Calculated properties

compound; method; W-F distance (reacting bond in the first reactant) [Å]; W-F Mayer bond order (reacting bond in the first reactant); Hirshfeld charge on the W in the first reactant [e]; H-O distance (reacting bond in the second reactant) [Å]; H-O Mayer bond order (reacting bond in the second reactant)
the gas-phase protolysis W(CH3O)2F4 + CH3OH → W(CH3O)3F3 + HF; ωB97X-D3(BJ); 1.89; 0.95; 0.91; 0.96; 0.98